{"compound": "XeF4", "space_group": "I4/m", "system": "at 4 GPa", "method": "rVV10", "lowest optical phonon frequency at Γ (imaginary shown as negative) [cm⁻¹]": 172.9}